Compound  Case  Theory  Remark  Relative energy with respect to AbBcBbA BaAcAaB stacking [meV per unit cell]  Vertical distance between the nearest atomic planes of adjacent layers [angstrom]  Electrostatic potential jump from the vacuum below to the vacuum above [mV]
a bilayer of MoSiGeN4 (N-Si-N-Mo-N-Ge-N from the bottom) on WSi2N4 midway between AbBcBbA BaAcAaB and AbBcBbA CbBaBbC stacking  sites lettered from the bottom, anions in capitals, strained to a common lattice  optB86b-vdW  not checked against measurements  35.39  3.083  -566.2